When a (1 5 0) slab of YAlC (space group Cmcm, orthorhombic) is calculated with r2SCAN+D4, the workfunction is 3.48 eV.

We ran r²SCAN on Ta2Si (space group I4/mcm, tetragonal) and found that its average surface energy of the equilibrium crystal shape is 2.74 J m-2, its degree of flatness of the equilibrium particle shape is 1.1, its Wulff shape elongation is 1, its ECS sphericity is 0.96 and its formation energy of a 5 nm nanoparticle is -0.270 eV atom⁻¹.

We ran r²SCAN on BiIrSe (space group P2_13, cubic) and found that its enthalpy of formation is -0.32 eV atom⁻¹.

We ran DD-r2SCANH with spin-orbit coupling on orthorhombic ZnSiN2 (space group Pna2_1, orthorhombic) and found that its Eg^dir − Eg (DD-r2SCANH) is 0.30 eV.

When NaBaSn (space group Imm2, orthorhombic) is calculated with r2SCAN+rVV10, the average volume per atom is 34.5 Å3/atom.

When the (01-12) surface of Cs4BaI6 (space group R-3c) is calculated with r2SCAN+rVV10, the surface formation energy is 0.21 J m-2.

When Ca2Sn3O8 (space group C2/m, monoclinic) is calculated with the study of doping limits (r2SCAN, against HSE06's band edges), the p-type pinning level E_pin − E_VBM is 1.40 eV and the E_CBM − E_pin for n-type doping is -0.36 eV.

We ran r²SCAN on a (1 0 3) slab of MnCuAl2 (space group P4/mmm, tetragonal) and found that its workfunction is 4.41 eV.